First-principles data

crystal	symmetry	functional	remark	result
Si2As2O7	P3	r2SCAN, static, by perturbation theory	-	largest static nonlinear optical coefficient d for parallel polarisations 1.30 pm/V; powder average of the second-order non-linear coefficient d at zero frequency 0.86 pm/V
CoRuSi2	P2_1	r2SCAN	the magnetic order is undecided	net magnetic moment μ 0.0 μB/atom
ScTa2S6	P-31m	r2SCAN+rVV10	-	crystal density 5.39 g/cm³; E_compound − E_competing phases 27 meV/atom; cohesive energy 5.78 eV per atom; DOS(EF) 0.44 per eV per atom
K2Sn2S3	I2_13	r2SCAN+rVV10	-	net magnetic moment μ 0.0 μB/atom
Li2AuTaTe4	P-42m	r2SCAN	-	shear modulus of elasticity 6 GPa; Young's modulus 16 GPa
KLuPt2	R-3m	r2SCAN+rVV10	-	shear modulus of elasticity 18 GPa; Young's modulus 45 GPa
Bi2RuTe4	R-3m	r2SCAN+rVV10	-	formation energy from the elements -0.1 eV per atom
(1 0 2)-oriented Rb3Ag surface	P2_1/m	r2SCAN	-	surface energy γ 0.1 J m-2